GeB2O3F2 (P31m) | HSE06 | calculated band gap 6.59 eV
tetragonal Ba3InS4Cl (#140) | r2SCAN+rVV10 | calculated band gap 3.26 eV
In2CrTe4 (I4/m) | HSE06 | calculated band gap 1.83 eV
trigonal Lu6O7S2 (#164) | HSE06 | calculated band gap 4.27 eV
orthorhombic CeVO3 | PBE | calculated band gap 0.00 eV
LiCu2O2 (Pnma) | r2SCAN | calculated band gap 0.74 eV
rhombohedral Al2CrMoO6 (#146) | HSE06 | calculated band gap 3.01 eV
monoclinic Pd2S3Cl (#12) | HSE06 | calculated band gap 1.15 eV
triclinic Fe(OH)Cl2·H2O (#1) | HSE06+D3 | calculated band gap 3.22 eV
rhombohedral Li3Bi (#166) | HSE06 | calculated band gap 0.99 eV [lab value: Li3Bi (Fm-3m): band gap 0.7 eV (thermal gap)]
cubic KAgF2 (#227) | HSE06 | calculated band gap 3.73 eV
orthorhombic AgGaSiS4 (#23) | HSEsol | calculated band gap 3.07 eV
double perovskite LiLa2RuO6 | HSE06 | calculated band gap 2.55 eV
orthorhombic PrNiO3 | r2SCAN (remark: 4f levels left out) | calculated band gap 0.74 eV
tetragonal RbCdAs (#129) | HSEsol | calculated band gap 0.72 eV
rhombohedral Sr2BN2Cl (#166) | HSE06 | calculated band gap 3.62 eV
LiBeAs (P4/nmm) | HSEsol | calculated band gap 1.52 eV
tetragonal P4N4Br8 (#82) | r2SCAN+rVV10 | calculated band gap 3.45 eV
cubic Rb2HfTeO6 (#225) | DD-r2SCANH with spin-orbit coupling | calculated band gap 5.10 eV
rhombohedral Li2BeOF2 (#160) | PBE0 | calculated band gap 10.15 eV
triclinic V9O10 (#2) | r2SCAN+U | calculated band gap 0.48 eV
tetragonal CsAlCl4 (#88) | HSE06 | calculated band gap 6.84 eV
BaPb2F6 (P-62m) | PBE0 | calculated band gap 5.23 eV
Ba5OTe4 (P4/nmm) | HSE06 | calculated band gap 2.41 eV